Simulation summary

Calculations on a (100)-oriented YPd5Al2 surface in I4/mmm, No. 139 (d_slab = 8.2 Å) with HSE (remark: doubtful) yield a density of states within about 0.2 eV of the Fermi level of 0.335 states/eV per atom.
Calculations on the (110) surface of MoPt3 in Pmmm (9.0 Å film) with r2SCAN+SOC yield a density of states within about 0.2 eV of the Fermi level of 0.886 states/eV per atom.